First-principles data

* underdense amorphous InGaZnO4 of density 5.53 g/cm³, In atom (bonded to 4 O and 1 H; to 5 O without the defect; 1.90 Å from the defect) at an O vacancy holding one H (charge +1; as H on metal; the missing O was bonded to 1 In, 1 Ga and 1 Zn; nearest metals Zn at 1.9 Å, In at 2.1 Å, Ga at 2.7 Å, Zn at 3.4 Å and Zn at 3.4 Å): HSE06 on r2SCAN geometries (remark: such values missed their lab check, which had only other elements; a learned potential made the glass; includes a lasting rearrangement of the glass) ¹¹⁵In quadrupolar coupling constant C_Q -285 MHz